formula	symmetry	method	result
hexagonal Ir3MgCa2	P63/mmc	r²SCAN	mean atoms-in-molecules (AIM) basin volume for Ca 12.8 Å3; mean atoms-in-molecules (AIM) basin volume for Mg 5.8 Å3; mean atoms-in-molecules (AIM) basin volume for Ir 26.5 Å3
orthorhombic Ga5Co6Fe	Cmmm	r²SCAN	mean atoms-in-molecules (AIM) basin volume for Fe 10.6 Å3; mean atoms-in-molecules (AIM) basin volume for Co 11.9 Å3; mean atoms-in-molecules (AIM) basin volume for Ga 11.5 Å3
tetragonal In4AuAg15	P4/mmm	r²SCAN	mean atoms-in-molecules (AIM) basin volume for Ag 18.0 Å3; mean atoms-in-molecules (AIM) basin volume for Au 20.2 Å3; mean atoms-in-molecules (AIM) basin volume for In 18.4 Å3
orthorhombic Sc2BaTe4	Cmcm	r2SCAN+rVV10	mean atoms-in-molecules (AIM) basin volume for Ba 27.6 Å3; mean atoms-in-molecules (AIM) basin volume for Sc 12.1 Å3; mean atoms-in-molecules (AIM) basin volume for Te 42.9 Å3
tetragonal Ga5AgRh4	P4/mmm	r²SCAN	mean atoms-in-molecules (AIM) basin volume for Rh 16.4 Å3; mean atoms-in-molecules (AIM) basin volume for Ag 17.7 Å3; mean atoms-in-molecules (AIM) basin volume for Ga 11.7 Å3
orthorhombic GaBa3S4Cl	Pnma	r2SCAN+rVV10	mean atoms-in-molecules (AIM) basin volume for Ba 26.5 Å3; mean atoms-in-molecules (AIM) basin volume for Ga 11.4 Å3; mean atoms-in-molecules (AIM) basin volume for S 31.1 Å3; mean atoms-in-molecules (AIM) basin volume for Cl 31.5 Å3
Cs3Ge2S4	C2/c	r2SCAN+rVV10	mean atoms-in-molecules (AIM) basin volume for Cs 38.8 Å3; mean atoms-in-molecules (AIM) basin volume for Ge 21.2 Å3; mean atoms-in-molecules (AIM) basin volume for S 35.3 Å3
monoclinic In3Tl2RbBr6	C2/m	r2SCAN+rVV10	mean atoms-in-molecules (AIM) basin volume for Rb 28.6 Å3; mean atoms-in-molecules (AIM) basin volume for Tl 33.2 Å3; mean atoms-in-molecules (AIM) basin volume for In 32.1 Å3; mean atoms-in-molecules (AIM) basin volume for Br 40.6 Å3
SrCo4In2Ge4	I-42m	r²SCAN	mean atoms-in-molecules (AIM) basin volume for Sr 17.0 Å3; mean atoms-in-molecules (AIM) basin volume for Co 13.3 Å3; mean atoms-in-molecules (AIM) basin volume for In 19.4 Å3; mean atoms-in-molecules (AIM) basin volume for Ge 18.4 Å3
tetragonal GaIn4Ag3Ba2	P-4m2	r²SCAN	mean atoms-in-molecules (AIM) basin volume for Ba 28.4 Å3; mean atoms-in-molecules (AIM) basin volume for Ag 26.4 Å3; mean atoms-in-molecules (AIM) basin volume for In 26.8 Å3; mean atoms-in-molecules (AIM) basin volume for Ga 24.1 Å3
orthorhombic ZnAgCu2	Pmmn	r²SCAN	mean atoms-in-molecules (AIM) basin volume for Cu 12.5 Å3; mean atoms-in-molecules (AIM) basin volume for Ag 16.5 Å3; mean atoms-in-molecules (AIM) basin volume for Zn 12.3 Å3
Cm(HF)(BF4)2F	P21/m	r²SCAN	mean Bader volume per curium atom 16.1 Å3; mean atoms-in-molecules (AIM) basin volume for B 1.0 Å3; mean atoms-in-molecules (AIM) basin volume for H 0.9 Å3; mean atoms-in-molecules (AIM) basin volume for F 14.8 Å3